Calculated properties

1. monoclinic B<sub>4</sub>C (space group Cm), silicon at an interstitial site (Si<sub>i</sub>), chemical potentials referenced to the elemental phases: HSE06 (remark: a lower state may be missing; the guest may have taken a host atom's site; not checked against measurements) defect formation energy at mid-gap 6.05 eV, favored charge state for the Fermi level at the gap center 0.00 e, formation energy in the 0 charge state with the Fermi level at the valence band maximum 6.05 eV, formation energy in the -2 charge state with the Fermi level at the valence band maximum 10.89 eV
2. tetragonal GeSi<sub>3</sub> (space group P-4m2), beryllium substituting for silicon (Be<sub>Si</sub>), ordered alloy, Wyckoff position 2g with 2 Si and 2 Ge neighbors at an average distance of 2.38 Å, chemical potentials of the pure elements: r2SCAN with HSE06 band edges (remark: not checked against measurements) defect formation energy at mid-gap 1.69 eV, favored charge state for the Fermi level at the gap center -2 e